formula & space group & theory & calculated band gap in the Hubbard-I approximation (zero or set by a 4f level) [eV] \\
\hline
Gd1 H6 Ir1 Li1 & F-43m & PBEsol with Hubbard-I f levels & 0.0 \\